Simulation summary

Formula  Case  Method  Remark  Ga 1s binding energy shift in the initial-state approximation, relative to the Ga mean in the pristine film [eV]  Initial-state contribution to the Ga 1s binding energy shift, referenced to the same atom with no defect present [eV]
reduced-density amorphous InGaZnO<sub>4</sub> (ρ = 5.53 g cm⁻³)  Ga atom (bonded to 4 O; 3.19 Å from the defect) at an O vacancy holding one H (charge -1; as H on metal; the missing O was bonded to 2 In and 1 Ga; nearest metals In at 1.4 Å, In at 2.1 Å, Ga at 2.7 Å, Ga at 3.2 Å and Zn at 3.2 Å)  DFT (r2SCAN)  not checked against measurements; a learned potential made the glass; it may ionize in a larger cell; metals trap two of the electrons, and in HSE06 such forms are almost never as stable as charge +1; without the cell's charged background, about 0.2 eV higher per unit of positive charge; with the core hole its sign may differ  -0.20  -0.15